First-principles data

gas-phase ion-pair formation e⁻ + Cu(nacnac)(NH3) → Cu(NH3)⁻ (as loosely held pieces) + nacnac⁺ (rearranged) + e⁻, nacnac: N,N'-dimethyl-2,4-pentanediiminato by r2SCAN-D4//ωB97X-D3(BJ) (remark: not checked against measurements) -> thermochemical threshold energy at 0 K 7.53 eV
Ni2Al3 (space group P-3m1, no. 164), nitrogen trapped by the nickel vacancy, N coordination: 4 Al, incl. E_f(V_Ni) vs. elemental Ni, N source: N2 gas by r2SCAN+rVV10 on rescaled r2SCAN geometries (remark: not checked against measurements) -> solution energy (without zero-point energy) 1.45 eV, solution energy (with zero-point energy from r2SCAN) 1.46 eV
loss of one Cl atom from adsorbed SiCl2I to the Co/Si-terminated CoSi2(110) surface, leaving SiClI* and Cl* by rev-vdW-DF2 -> Cl-Si distance in the transition state (breaking bond) 2.63 Å, magnitude of the transition state's imaginary frequency (rigid slab) 106 cm-1, net Bader charge on the adsorbate in the transition state -0.36 e, zero-point correction to the forward barrier -0.02 eV
Sn_6/(2×1)-O/W(110) (θ_O = 0.5 ML, O at 3-fold hollow sites), lowest total energy among the structures sampled, no cluster-surface reaction by r2SCAN+rVV10 (remark: this method missed its lab check; the flat form isn't level) -> binding energy per atom against isolated adatoms (positive if bound) -0.01 eV, energy to detach one atom as an isolated adatom 0.12 eV, binding energy per atom against free atoms (positive if bound) 3.57 eV, energy to split into adsorbed clusters of 3 and 3 atoms -0.10 eV
H_i defect in amorphous In-Ga-Zn oxide, cation ratio In:Ga:Zn = 2:1:3, mean over 4 sites with 1 In + 1 Ga + 1 Zn around the hydroxyl's O by HSE06 (remark: a learned potential made the glass; not checked against measurements) -> lowest single-hop barrier (charge +1, the proton moves to another O) 0.48 eV
monoclinic Ga2O3, (S_O + Zn_Ga) complex, charge state +1, O site with 3 Ga neighbours at 1.84–1.94 Å and Ga site with 6 O neighbours at 1.94–2.07 Å by r2SCAN -> Bader charge of Ga (one atom 3.9 Å from the defect's centre) 2.00 e, Bader charge of Ga (one atom 4.0 Å from the defect's centre) 1.99 e, Bader charge of O (one atom 5.3 Å from the defect's centre) -1.28 e, Bader charge of O (one atom 5.5 Å from the defect's centre) -1.30 e, Bader charge of Ga (one atom 5.6 Å from the defect's centre) 1.96 e, Bader charge of O (one atom 6.3 Å from the defect's centre) -1.29 e
monoclinic HfO2 (space group P21/c, no. 14), (Ca_Hf + S_O) complex, charge +2, on the O site with 3 Hf at 2.04 to 2.14 Å, atom: S with 2 O at 1.65 to 1.67 Å, 4 Hf at 2.46 to 3.24 Å and 1 Ca at 2.82 Å, part of the defect by PBEsol ΔSCF on r2SCAN geometries (remark: such values missed their lab check, which had only other elements) -> core-level S 2p binding-energy shift (relative to S on O's site at charge 0) 4.72 eV
Si4O5N2-covered Si(001), added O atom (bonded to 2 Si at 1.63 Å with an angle of 148°; 0.6 Å into the Si from the interface) at a regular Si-Si bond with added O (charge 0; 0.9 Å into the Si from the interface) in a stack by PBEsol ΔSCF on HSE06 geometries (remark: atoms' shifts narrowly missed their lab check; one small model of the interface; includes this model's interface dipole) -> core-level O 1s binding-energy shift (relative to the mean line inside the amorphous Si4O5N2 without the defect) -1.09 eV, initial-state part of the O 1s shift (relative to the mean line inside the amorphous Si4O5N2 without the defect) -0.06 eV, final-state (screening) part of the O 1s shift (relative to the mean line inside the amorphous Si4O5N2 without the defect) -1.03 eV
m-phase Hf0.5Zr0.5O2 (P21/c) containing lanthanum at 3.12% and phosphorus at 3.12% of all cations, relaxed lattice parameters and positions (zero stress), one Hf15Zr15LaPO64 SQS, no configurational averaging by r2SCAN+rVV10 (remark: not checked against measurements) -> Hill bulk modulus 162 GPa, Hill shear modulus 82 GPa
amorphous In-Ga-Zn oxide (In:Ga:Zn = 1:3:6), In atom (bonded to 5 O; 3.73 Å from the defect) at an O vacancy with one H 4.0 Å away (charge -1; as H on metal; the missing O was bonded to 2 Ga and 2 Zn; the metals nearest to the vacant site are Ga at 1.3 Å, Zn at 1.8 Å, Zn at 2.0 Å, Zn at 3.1 Å and Ga at 3.6 Å) by r2SCAN (remark: such values missed their lab check, which had only other elements; a learned potential made the glass; metals trap two of the electrons, and in HSE06 such forms are almost never as stable as charge +1; includes a lasting rearrangement of the glass) -> quadrupole coupling C_Q of ¹¹⁵In 250 MHz, field-gradient asymmetry η 0.88
p(2×2) asymmetric-dimer reconstruction of clean Si(100), C atom (in C4H10N; bonded to 2 H, N and C; one of 2 alike) of reacted SiH2(NEt2)2 (split into C4H12NSi (on Si) and C4H10N (on Si)), coverage 0.42 × 10¹⁴ cm⁻² by HSE06 ΔSCF on r2SCAN+rVV10 geometries (remark: its lab check passed, but had no case like this; other products may be lower) -> core-level C 1s binding energy (from the vacuum level of the adsorbate-free surface, calibrated to one measured line) 290.46 eV
Ga-substituted Pbca ZrO2 (antipolar orthorhombic), Ga/(all cations) = 6.25%, compensating O vacancy site fraction = 1.56%, Zr30Ga2O63 SQS supercell, one configuration, matched to the polar phase's (111) plane at +3% biaxial strain, own lowest-energy orientation by r2SCAN+rVV10 -> mean Bader charge of Ga 1.99 e, mean Bader charge of Zr 2.69 e, mean Bader charge of O -1.34 e
gaseous GaF2Cl, name: chlorodifluorogallium by binary-encounter-Bethe (BEB) theory on G0W0 levels//ωB97X-D3(BJ) (remark: not checked against measurements) -> total electron-impact ionization cross section at 200 eV 6.98 Å², total electron-impact ionization cross section at 500 eV 4.62 Å², total electron-impact ionization cross section at 1000 eV 2.98 Å²
H_i in a-Sn-Zn-O (Sn:Zn = 1:2), 154-atom cell, configuration 2 by HSE06 + transition-state theory with r2SCAN prefactors (remark: a learned potential made the glass; the activation energy is too high, to judge by measurements on In-Ga-Zn oxides) -> log10 of the defect's diffusivity in cm²/s (charge +1, at 100 °C) -16.1, log10 of the defect's diffusivity in cm²/s (charge +1, at 200 °C) -12.7, log10 of the defect's diffusivity in cm²/s (charge +1, at 300 °C) -10.5, log10 of the defect's diffusivity in cm²/s (charge +1, at 400 °C) -9.0
hydroxylated α-cristobalite SiO2(101) (single silanols, 4.9 OH/nm²), reaction O-SiH3* + Me2NNH2 → O-SiH2(NHNMe2)* + H2 (co-reactant's ligand exchange; following O-H* + SiH3(NiPr2) → O-SiH3* + HNiPr2; the grafted Si is bonded to one O of the surface), in-plane supercell area of 1.63 nm² by r2SCAN+rVV10 -> highest occupied level of the slab (before the step, relative to vacuum) -8.12 eV, lowest unoccupied level of the slab (before the step, relative to vacuum) -1.52 eV, change in the cell's outward dipole (at the transition state, from the surface before the step) 0.51 e Å
Zn-doped 3C-SiC (F-43m) with 3.12% of the Si sites substituted (1.5×10²¹ cm⁻³), neutral dopants in a periodic supercell, undoped r2SCAN lattice parameters, without SOC by HSE06 on r2SCAN geometries (remark: not checked against measurements; a negative gap means that bands overlap; its carriers are neither clearly free nor bound) -> calculated gap between the doped cell's filled and empty bands (at the sampled k-points) -0.228 eV
β-Si3N4(0001) with surface densities of 6.0 NH2/nm² and 6.0 NH/nm², etch step (*N)2(*NH)SiF + HF(g) → (*N)(*NH)SiF2 + *NH (HF breaking the Si-N back bond (to *N)), surface area of 1.50 nm² per cell by transition-state theory on HSE06-D3(BJ)//r2SCAN+rVV10 (remark: r2SCAN+rVV10 missed its lab check on barriers) -> log10 of the rate of crossing the barrier in s⁻¹ (from the gas at 1 Torr, per free site, 250 °C) -5.5, log10 of the rate of crossing the barrier in s⁻¹ (from the gas at 1 Torr, per free site, 600 °C) -2.5, log10 of the rate constant of crossing the barrier in s⁻¹ (from the adsorbed state, 25 °C) -12.6, log10 of the rate constant of crossing the barrier in s⁻¹ (from the adsorbed state, 250 °C) -2.0, log10 of the rate constant of crossing the barrier in s⁻¹ (from the adsorbed state, 600 °C) 3.6
VSi2 (space group P6222), interstitial He, most stable site, He next to 1 V and 2 Si by r2SCAN -> vibrational energy ħω of He in the fixed host (lowest of three modes) 66 meV, vibrational energy ħω of He in the fixed host (middle of three modes) 87 meV, vibrational energy ħω of He in the fixed host (highest of three modes) 93 meV
amorphous oxide of Ga and Zn in the atomic ratio 1:2, Zn atom (bonded to 5 O; 3.71 Å from the defect) at an O vacancy with one H 3.8 Å away (charge -1; as H on metal; the missing O was bonded to 2 Ga and 1 Zn; the metals nearest to the vacant site are Zn at 1.7 Å, Ga at 1.8 Å, Zn at 2.1 Å, Zn at 2.4 Å and Zn at 2.8 Å) by r2SCAN (remark: such values missed their lab check; a learned potential made the glass; metals trap two of the electrons, and in HSE06 such forms are almost never as stable as charge +1) -> quadrupole coupling C_Q of ⁶⁷Zn -19.7 MHz, field-gradient asymmetry η 0.53
SiH3CH2CHCH2* → CH2CHCH2* + SiH3* step on the Ni/Si-terminated NiSi(010) slab (bulk axes ordered b < a < c) by harmonic transition-state theory on RPBE//rev-vdW-DF2 (remark: a pose with a barely broken bond is lower; a much lower path may exist) -> log10 of the backward rate constant in s⁻¹ (300 °C, per site at unit coverages) 4.2
initially bare (10-10) surface of GaN after replacing 4.1 N per nm² with 3 F each, reaction N(surface) + 3 HF(g) → 3 F(surface) + NH3(g), surface area of 0.99 nm² per cell by rev-vdW-DF2//r2SCAN+rVV10 (remark: not checked against measurements) -> mean reaction energy (from zero up to this coverage) -3.16 eV, mean reaction energy (from 3.0 per nm² up to this coverage) -2.72 eV
unmodified silver (111), ordered monolayer of the thiol C11H25NS (R-SH → RS* + ½ H2, R = 11-aminoundecyl), Γ = 5.56 molecules nm⁻², 2/cell by optB88-vdW on rev-vdW-DF2 geometries (remark: not checked against measurements; noisy by about 0.05 eV) -> work function of the uncoated surface 4.79 eV
HfB2 (space group P6/mmm, no. 191), Mg_i diffusion by optB86b-vdW on r2SCAN geometries (remark: not checked against measurements) -> migration barrier (within the (001) plane) 2.47 eV, migration barrier (in all three dimensions) 3.08 eV, energy of the true interstitial above the lowest form, where it takes a host atom's site 1.97 eV, migration barrier as a true interstitial, never resting on a host atom's site 0.50 eV
reaction SiH3Cl* → SiH2Cl* + H* on Si-terminated PtSi(011) (axes b < a < c) precovered with 3.8 CH2CHCH2 per nm², in-plane cell area 1.58 nm² by RPBE//rev-vdW-DF2 (remark: it binds differently on the clean surface) -> energy of the transition state less that on the clean surface, both relative to the gas 0.47 eV